{"compound": "SrPbMgO2ICl", "space_group": "Cm", "method": "MACE-MPA-0 (machine-learned potential)", "formation energy [eV/atom]": -2.02}
{"compound": "Ti2NbAl2", "space_group": "Amm2", "method": "hybrid DFT (HSE06)", "remark": "doubtful: it includes the strain energy of another functional's geometry", "formation energy [eV/atom]": -0.26}